compound; symmetry; theory; result; measured
BaCa(O2)2; P4/mmm; DFT (r2SCAN); "high-frequency dielectric constant 3.31; lowest zone-centre optical mode frequency -251 cm⁻¹; highest zone-centre phonon wavenumber with the longitudinal-optical (LO) correction 943 cm⁻¹"; -
yttrium scandium oxide (Y3ScO6); Ia-3; DFT (r2SCAN); "high-frequency dielectric constant 3.89; lowest zone-centre optical mode frequency 125 cm⁻¹; highest zone-centre phonon wavenumber with the longitudinal-optical (LO) correction 634 cm⁻¹"; -
lanthanum yttrium oxide (LaY7O12); C2/c; hybrid DFT (HSE06); "high-frequency dielectric constant 3.59; lowest zone-centre optical mode frequency 76 cm⁻¹; highest zone-centre phonon wavenumber with the longitudinal-optical (LO) correction 620 cm⁻¹"; -
alpha-Zn3V2O8; -; DFT (r2SCAN); "high-frequency dielectric constant 4.59; lowest zone-centre optical mode frequency 100 cm⁻¹; highest zone-centre phonon wavenumber with the longitudinal-optical (LO) correction 929 cm⁻¹"; -
rubidium titanium oxide (Rb2Ti4O9); C2/m; DFT (r2SCAN); "high-frequency dielectric constant 4.10; lowest zone-centre optical mode frequency 58 cm⁻¹; highest zone-centre phonon wavenumber with the longitudinal-optical (LO) correction 941 cm⁻¹; average frequency ω_avg of the polar lattice vibrations 150 cm⁻¹"; -
lead titanium oxide (PbTiO3); Pbam; hybrid DFT (HSE06); "high-frequency dielectric constant 6.55; lowest zone-centre optical mode frequency -149 cm⁻¹; highest zone-centre phonon wavenumber with the longitudinal-optical (LO) correction 785 cm⁻¹"; PbTiO3 (P4mm): electronic permittivity 6.25
bismuth gallium oxide (BiGaO3); Pcca; DFT (r2SCAN); "high-frequency dielectric constant 4.78; lowest zone-centre optical mode frequency 23 cm⁻¹; highest zone-centre phonon wavenumber with the longitudinal-optical (LO) correction 729 cm⁻¹"; -
Sm3SbO7; Cmcm; DFT (r2SCAN); "high-frequency dielectric constant 4.06; lowest zone-centre optical mode frequency 31 cm⁻¹; highest zone-centre phonon wavenumber with the longitudinal-optical (LO) correction 757 cm⁻¹"; -
titanium tin oxide (Ti3SnO8); Cmmm; DFT (r2SCAN); "high-frequency dielectric constant 6.09; lowest zone-centre optical mode frequency -55 cm⁻¹; highest zone-centre phonon wavenumber with the longitudinal-optical (LO) correction 801 cm⁻¹"; -
RbY(SeO4)2; I-4; DFT (r2SCAN); "high-frequency dielectric constant 3.22; lowest zone-centre optical mode frequency 84 cm⁻¹; highest zone-centre phonon wavenumber with the longitudinal-optical (LO) correction 932 cm⁻¹"; -
Cd(IO3)F; P212121; hybrid DFT (HSE06); "high-frequency dielectric constant 3.34; lowest zone-centre optical mode frequency 55 cm⁻¹; highest zone-centre phonon wavenumber with the longitudinal-optical (LO) correction 838 cm⁻¹"; -
Y3U2O10; C2/m; PBEsol+U, on the structure from r²SCAN; high-frequency dielectric constant 5.92; -
orthorhombic La2Ti2O7; Cmc21; hybrid DFT (HSE06); "high-frequency dielectric constant 4.69; lowest zone-centre optical mode frequency 42 cm⁻¹; highest zone-centre phonon wavenumber with the longitudinal-optical (LO) correction 862 cm⁻¹"; -
corundum-type Mg4Ta2O9; P-3c1; hybrid DFT (HSE06); "high-frequency dielectric constant 3.47; lowest zone-centre optical mode frequency 77 cm⁻¹; highest zone-centre phonon wavenumber with the longitudinal-optical (LO) correction 830 cm⁻¹"; -
lanthanum molybdenum oxide (LaMoO4); C2/c; HSE06, on the structure from r²SCAN+U; high-frequency dielectric constant 4.62; -
zircon-type ScVO4; -; DFT (r2SCAN); "high-frequency dielectric constant 4.66; lowest zone-centre optical mode frequency 104 cm⁻¹; highest zone-centre phonon wavenumber with the longitudinal-optical (LO) correction 975 cm⁻¹"; -
neodymium nickel cobalt oxide (Nd2NiCoO6); P21/c; HSE06, on the structure from r²SCAN; high-frequency dielectric constant 7.72; -
chekhovichite (Bi2Te2O5(TeO3)2); -; DFT (r2SCAN); "high-frequency dielectric constant 5.01; lowest zone-centre optical mode frequency 21 cm⁻¹; highest zone-centre phonon wavenumber with the longitudinal-optical (LO) correction 771 cm⁻¹"; -
zirconium tin oxide (ZrSnO3); R-3; HSE06+D3; "high-frequency dielectric constant 4.48; lowest zone-centre optical mode frequency 92 cm⁻¹; highest zone-centre phonon wavenumber with the longitudinal-optical (LO) correction 695 cm⁻¹"; -
Cs2Te4O9; I-42d; DFT (r2SCAN); "high-frequency dielectric constant 3.88; lowest zone-centre optical mode frequency 20 cm⁻¹; highest zone-centre phonon wavenumber with the longitudinal-optical (LO) correction 791 cm⁻¹; average frequency ω_avg of the polar lattice vibrations 43 cm⁻¹"; -
ZrSi2O6; C2/c; DFT (r2SCAN); "high-frequency dielectric constant 2.99; lowest zone-centre optical mode frequency 97 cm⁻¹; highest zone-centre phonon wavenumber with the longitudinal-optical (LO) correction 1185 cm⁻¹"; -
magnesium titanium nitride (MgTiN2); R-3m; DFT (PBEsol); "high-frequency dielectric constant 11.61; lowest zone-centre optical mode frequency 49 cm⁻¹; highest zone-centre phonon wavenumber with the longitudinal-optical (LO) correction 687 cm⁻¹"; -
magnesium manganese oxide (MgMnO3); R-3; hybrid DFT (HSE06); "high-frequency dielectric constant 4.87; lowest zone-centre optical mode frequency 258 cm⁻¹; highest zone-centre phonon wavenumber with the longitudinal-optical (LO) correction 763 cm⁻¹"; -